Computed values

| compound | symmetry | system | functional | remark | result | experiment |
|---|---|---|---|---|---|---|
| NbW2Mo2 | Fmmm | (010) facet, 9.0 Å thick film | GGA-PBEsol | - | density of states within about 0.2 eV of the Fermi level 0.779 states/eV per atom | - |
| TiNiAl4 | Amm2 | (010) facet, 5.9 Å thick film | DFT-LDA | doubtful: it includes the strain energy of another functional's geometry | surface energy 1.88 J/m² | - |
| 1T-niobium(IV) selenide | - | - | optB88-vdW | - | density of states within about 0.4 eV of the Fermi level 0.566 states/eV per atom | - |
| HfTiO4 | P21212 | Nb substituting for Ti, 1 in 4 | mBJ | - | computed widest gap near the Fermi level 3.221 eV; computed gap between filled and empty levels 0.218 eV | HfTiO4 (orthorhombic, Pbcn): optical gap = 3.42 eV (film, as deposited, indirect allowed transition, XPS Hf:Ti 0.48:0.52, optical absorption) |
| HfZrVTiO8 | Cmm2 | - | GGA-PBE | - | largest spin moment on one atom 0.953 μB; energy of mixing from HfZr2TiO8 and HfV2TiO8 in the Cmm2 structure 32.50 meV/atom | - |
| Ba2Sb | I4/mmm | - | GGA-PBE | - | density of states within about 0.2 eV of the Fermi level 0.607 states/eV per atom | - |
| BiSbBr6 | R3 | two-dimensional structure, 1L | optB88-vdW | - | cleavage energy 0.25 J/m² | - |
| InAlO3 | P63/mmc | (10-10) surface, 11.3 Å film | DFT-LDA | - | ionization energy 5.93 eV | - |
| B2 potassium bromide | - | neutral point defect H_{i}, 32-atom supercell, K-rich conditions | DFT-LDA | doubtful: it includes the strain energy of another functional's geometry | formation energy 2.05 eV | - |
| TiCu | P-6m2 | (11-20) surface, 6.8 Å film | BLYP | - | work function 2.86 eV | - |
| Pt5S7Se3 | P3m1 | - | LDA (VWN) | - | density of states within about 0.4 eV of the Fermi level 0.186 states/eV per atom | - |
| Ru2N | R-3m | (11-20) facet, 5.5 Å thick film | GGA-PBE | - | density of states within about 0.2 eV of the Fermi level 0.846 states/eV per atom | - |
| LuYO3 | P3m1 | (11-20) facet, 3.6 Å thick film | BLYP | - | electron affinity 1.83 eV | - |
| ZrHfO4 | P2/c | (001) facet, 10.6 Å thick film | RPBE | - | electron affinity 2.14 eV | - |
| LaCuNCl | R3m | - | GGA-PBE | - | lattice constant a 4.013 Å; lattice constant c 20.25 Å; density 4.443 g/cm³; mean distance to the nearest neighbour 2.060 Å | - |
| YCN | C2/m | (010) facet, 3.7 Å thick film | GGA-PBEsol | - | ionization energy 4.33 eV | - |